Computed values

low-density amorphous InGaZnO₄ (5.24 g/cm³), In atom (with a share of the trapped electrons; neighbours O at 2.10, 2.25, 2.26 and 2.30 Å; nearest metal In at 2.74 Å; 1.98 Å from the defect) at an O vacancy holding one H (charge -1; as H on metal; the missing O was bonded to 2 In and 1 Ga; nearest metals In at 1.6 Å, In at 2.0 Å, In at 2.9 Å, In at 3.5 Å and Ga at 3.5 Å)
functional: r²SCAN
remark: a learned potential made the glass; metals trap two of the electrons, and in HSE06 such forms are almost never as stable as charge +1
gain of s electrons in the atom's sphere (relative to the same atom without the defect): 0.11